DFT results

We ran r²SCAN on a Zn atom (bonded to 4 O at 1.90 to 2.11 Å) in amorphous mixed oxide of indium, gallium and zinc in the atomic proportions 1:1:2 (quenched sample no. 2, free of defects) (remark: such values missed their lab check; a learned potential made the glass) and found that its quadrupole coupling C_Q of ⁶⁷Zn is 38.9 MHz and its field-gradient asymmetry η is 0.43. We ran LAK on r²SCAN geometries on a Zn atom (bonded to 5 O; 3.18 Å from the defect) at interstitial H (charge -1; as H on metal; nearest metals In at 1.9 Å, Zn at 1.9 Å, Zn at 2.4 Å, In at 2.5 Å and Ga at 3.2 Å) in amorphous In-Ga-Zn oxide (In:Ga:Zn = 5:1:6) (remark: such values missed their lab check; a learned potential made the glass; usually not the lowest form at this charge) and found that its quadrupole coupling C_Q of ⁶⁷Zn is -19.5 MHz. When a Zn atom (bonded to 4 O; 2.44 Å from the defect) at interstitial H (charge +1; as a hydroxyl; nearest metals Zn at 2.4 Å, In at 2.7 Å, Zn at 2.9 Å, Ga at 3.0 Å and Zn at 3.0 Å) in amorphous InGaZnO4 (cooled at 3 K/ps) is calculated with r²SCAN (remark: such values missed their lab check; a learned potential made the glass; includes a lasting rearrangement of the glass; the sign means little, as η is near 1), the quadrupole coupling C_Q of ⁶⁷Zn is -7.4 MHz and the field-gradient asymmetry η is 0.97. We ran HSE06 on r²SCAN geometries on a Zn atom (bonded to 4 O; 3.08 Å from the defect) at an O vacancy holding one H (charge +1; as H on metal; the missing O was bonded to 1 In and 3 Zn; nearest metals Zn at 1.7 Å, In at 2.1 Å, Zn at 2.2 Å, Zn at 2.5 Å and Zn at 3.1 Å) in amorphous ternary oxide containing indium and zinc in a mole ratio of 1 to 3 (remark: such values missed their lab check; a learned potential made the glass) and found that its quadrupole coupling C_Q of ⁶⁷Zn is 14.4 MHz. We ran LAK on r²SCAN geometries on a Zn atom (neighbours O at 1.92, 1.97 and 2.00 Å; H at 1.75 Å; nearest metal In at 2.78 Å; 1.75 Å from the defect) at an O vacancy holding one H (charge +1; as H on metal; the missing O was bonded to 2 In and 2 Zn; nearest metals Zn at 2.0 Å, Zn at 2.1 Å, In at 2.1 Å, In at 2.4 Å and Zn at 3.4 Å) in amorphous ternary oxide containing indium and zinc in a mole ratio of 1 to 2 (remark: such values missed their lab check; a learned potential made the glass) and found that its quadrupole coupling C_Q of ⁶⁷Zn is 26.3 MHz and its field-gradient asymmetry η is 0.72. We ran HSE06 on r²SCAN geometries on a Zn atom (bonded to 4 O; 2.39 Å from the defect) at interstitial H (charge +1; as a hydroxyl; nearest metals Zn at 2.4 Å, In at 2.8 Å, Zn at 2.8 Å, Zn at 2.8 Å and In at 2.9 Å) in amorphous ternary oxide containing indium and zinc in a mole ratio of 1 to 5 (remark: such values missed their lab check; a learned potential made the glass; includes a lasting rearrangement of the glass) and found that its quadrupole coupling C_Q of ⁶⁷Zn is 19.0 MHz. We ran r²SCAN on a Zn atom (bonded to 4 O; 3.45 Å from the defect) at interstitial H (charge +1; as a hydroxyl; nearest metals Zn at 2.4 Å, Zn at 2.6 Å, Zn at 2.6 Å, Zn at 2.6 Å and Zn at 2.7 Å) in amorphous ternary oxide containing gallium and zinc in a mole ratio of 1 to 5 (remark: such values missed their lab check; a learned potential made the glass) and found that its quadrupole coupling C_Q of ⁶⁷Zn is 35.6 MHz and its field-gradient asymmetry η is 0.50. When a Zn atom (bonded to 4 O; 3.99 Å from the defect) at an O vacancy holding one H (charge -1; as H on metal; the missing O was bonded to 2 In and 2 Ga; nearest metals In at 1.5 Å, Zn at 1.7 Å, In at 2.3 Å, Ga at 2.8 Å and Ga at 3.7 Å) in amorphous mixed oxide of indium, gallium and zinc in the atomic proportions 4:2:3 is calculated with HSE06 on r²SCAN geometries (remark: such values missed their lab check; a learned potential made the glass; metals trap two of the electrons, and in HSE06 such forms are almost never as stable as charge +1), the quadrupole coupling C_Q of ⁶⁷Zn is 24.9 MHz. When a Zn atom (bonded to 4 O; 3.32 Å from the defect) at interstitial H (charge -1; as H on metal; nearest metals Zn at 1.6 Å, Ga at 1.8 Å, In at 3.0 Å, In at 3.2 Å and Zn at 3.3 Å) in amorphous mixed oxide of indium, gallium and zinc in the atomic proportions 2:1:1 is calculated with r²SCAN (remark: such values missed their lab check; a learned potential made the glass; usually not the lowest form at this charge), the quadrupole coupling C_Q of ⁶⁷Zn is -18.1 MHz and the field-gradient asymmetry η is 0.39. When a Zn atom (bonded to 4 O; 3.23 Å from the defect) at an O vacancy holding one H (charge -1; as H on metal; the missing O was bonded to 2 Ga and 1 Zn; nearest metals Ga at 1.9 Å, Zn at 1.9 Å, Ga at 2.4 Å, Zn at 3.2 Å and Ga at 3.3 Å) in amorphous ternary oxide containing gallium and zinc in a mole ratio of 1 to 1 is calculated with r²SCAN (remark: such values missed their lab check; a learned potential made the glass; metals trap two of the electrons, and in HSE06 such forms are almost never as stable as charge +1), the quadrupole coupling C_Q of ⁶⁷Zn is 27.4 MHz and the field-gradient asymmetry η is 0.36. When a Zn atom (bonded to 4 O; 3.24 Å from the defect) at an O vacancy (charge 0; the missing O was bonded to 1 In, 1 Ga and 1 Zn; nearest metals In at 1.9 Å, Zn at 2.0 Å, Ga at 2.0 Å, Zn at 3.2 Å and Zn at 3.3 Å) in amorphous mixed oxide of indium, gallium and zinc in the atomic proportions 1:1:4 is calculated with HSE06 on r²SCAN geometries (remark: such values missed their lab check; a learned potential made the glass; it may ionize in a larger cell), the quadrupole coupling C_Q of ⁶⁷Zn is 8.2 MHz. We ran r²SCAN with semicore states on a Zn atom (bonded to 4 O at 1.91 to 2.07 Å) in amorphous mixed oxide of indium, gallium and zinc in the atomic proportions 3:1:1 (quenched sample no. 1, free of defects) (remark: such values missed their lab check; a learned potential made the glass; the sign means little, as η is near 1) and found that its quadrupole coupling C_Q of ⁶⁷Zn is -24.8 MHz. When a Zn atom (bonded to 4 O; 2.68 Å from the defect) at interstitial H (charge -1; as a hydroxyl; nearest metals Ga at 2.5 Å, Ga at 2.6 Å, Zn at 2.7 Å, Zn at 2.7 Å and Zn at 3.0 Å) in amorphous In-Ga-Zn oxide (In:Ga:Zn = 2:1:2) is calculated with HSE06 on r²SCAN geometries (remark: such values missed their lab check; a learned potential made the glass; it may ionize in a larger cell; metals trap two of the electrons, and in HSE06 such forms are almost never as stable as charge +1; includes a lasting rearrangement of the glass), the quadrupole coupling C_Q of ⁶⁷Zn is 14.5 MHz. When a Zn atom (bonded to 4 O at 1.90 to 2.25 Å) in amorphous Ga-Zn oxide (Ga:Zn = 1:2) (defect-free, quenched sample 2) is calculated with HSE06 on r²SCAN geometries (remark: such values missed their lab check; a learned potential made the glass), the quadrupole coupling C_Q of ⁶⁷Zn is -27.0 MHz. We ran LAK on r²SCAN geometries on a Zn atom (bonded to 4 O; 3.26 Å from the defect) at an O vacancy (charge +2; the missing O was bonded to 3 In; nearest metals In at 2.2 Å, In at 2.4 Å, In at 2.6 Å, In at 3.2 Å and Zn at 3.3 Å) in amorphous ternary oxide containing indium and zinc in a mole ratio of 2 to 1 (remark: such values missed their lab check; a learned potential made the glass) and found that its quadrupole coupling C_Q of ⁶⁷Zn is 10.2 MHz. When a Zn atom (with a share of the trapped electrons; neighbours O at 1.98, 1.99 and 2.02 Å; nearest metal Ga at 2.36 Å; 4.23 Å from the defect) at an O vacancy holding one H (charge -1; as H on metal; the missing O was bonded to 2 In, 1 Ga and 1 Zn; nearest metals Ga at 1.8 Å, In at 1.9 Å, Zn at 2.6 Å, In at 3.0 Å and Ga at 3.6 Å) in amorphous In-Ga-Zn oxide (In:Ga:Zn = 1:3:2) is calculated with HSE06 on r²SCAN geometries (remark: such values missed their lab check; a learned potential made the glass; it may ionize in a larger cell; metals trap two of the electrons, and in HSE06 such forms are almost never as stable as charge +1), the quadrupole coupling C_Q of ⁶⁷Zn is 13.1 MHz and the field-gradient asymmetry η is 0.58.